Simulation summary

Q: What does SevenNet-0 (machine-learned potential) give for Ge$_2$AlTaO$_6$ (Pmm2)?
A: The average volume per atom is 12.3 A^3/atom.